Within GGA-PBEsol, triclinic ordered Mo0.25W0.75O3 (space group P1) (remark: doubtful) is found to have a CBM effective mass of 0.55 m_0.
rhombohedral NiIrLa2 (space group R3m) was studied in r2SCAN+D3(BJ), where its mass per unit volume equals 8.056 g/cc, its ⟨dNN⟩ equals 2.729 Å, its lattice constant a equals 4.153 Å, its length of lattice vector c equals 21.89 Å and its average of the 6 shortest interatomic distances from the La site equals 3.061 Å.
Within PET-OMat-S (machine-learned potential), orthorhombic Ag5Cr (space group Cmmm) is found to have a Voigt–Reuss–Hill shear modulus of 26.21 GPa, a Young's modulus (Voigt–Reuss–Hill average) of 70.81 GPa, a highest Γ-point phonon frequency of the simulation cell of 177.1 cm^-1, a Poisson's ratio (Hill) of 0.351, a vL (polycrystal) of 3.502 km s⁻¹ and a polycrystalline shear wave velocity of 1.679 km s⁻¹.
Within r²SCAN, MgCd2ZnSTe3 (space group Amm2) is found to have a volume per atom of 30.5 A^3/atom.
orthorhombic ScLuS2F2 (space group Imma) was studied in MVS (remark: doubtful), where its harmonic mean of the directional hole effective masses equals 0.522 m_0.
Within HSEsol, orthorhombic RhIrBaB2 (space group F222) is found to have an electronic density of states near the Fermi level (within about 0.4 eV) of 0.173 states/eV per atom.
orthorhombic Mo5Nb3 (space group Fmmm) was studied in GGA-PBEsol, where its compression modulus equals 246 GPa.
Within PET-MAD-S 1.6+D3(BJ) (machine-learned potential), rhombohedral SrRaBr4 (space group R-3m) is found to have an elastic constant C44 of 11.50 GPa, a Poisson's ratio (Hill) of 0.378, a vL (polycrystal) of 2.837 km s⁻¹, a polycrystalline shear wave velocity of 1.258 km s⁻¹ and an elastic Debye temperature θD of 127.1 K.
Within HSE, Ca4TeSeF4 (space group Cmmm) (+3% biaxial strain in the (001) plane) is found to have a lattice constant a of 5.657 Å, a lattice parameter b of 12.79 Å, a length of lattice vector c of 5.368 Å, a mass per unit volume of 3.788 g/cc, a ⟨dNN⟩ of 2.539 Å and a shortest F nearest-neighbour distance of 2.352 Å.
rhombohedral B2NP (space group R3m) (ε_biax = +1.5% in the (0001) plane, all other strains zero) was studied in r²SCAN, where its lowest zone-center optical phonon frequency (negative if imaginary) equals 199.9 cm^-1.
tetragonal Ga2CuPdHf (space group I-4m2) was studied in r²SCAN (remark: without LO-TO splitting), where its highest optical phonon frequency at Γ equals 294 cm^-1.
rhombohedral LaFeO3 (space group R-3c) (at 2.5 GPa) was studied in r²SCAN, where its volume strain εV equals -1.638 %.